Calculated properties

| crystal | symmetry | functional | remark | ΔH_mix relative to MoIr3Al2 (P4/mmm) and MoRu3Al2 (P4/mmm) [meV/atom] |
|---|---|---|---|---|
| Al2IrRu2Mo | I4mm | r²SCAN | doubtful | -22.26 |
| Al4Ir5RuMo2 | I4/mmm | LDA | doubtful: it includes the strain energy of another functional's geometry | -15.80 |